First-principles data

trigonal Pb₃F₄Br₂ in P3̄m1, No. 164; hybrid DFT (HSE06); formation enthalpy: -1.95 eV per atom
orthorhombic VCrB₄ in Pmma, No. 51; MACE-MPA-0 (machine-learned potential); formation enthalpy: -0.55 eV per atom
triclinic C₁₀H₇Sb₃ in P1̄, No. 2; r2SCAN+rVV10; formation enthalpy: 0.36 eV per atom
AgCuHgGeSe4 in Aem2; DFT (PBEsol); formation enthalpy: -0.17 eV per atom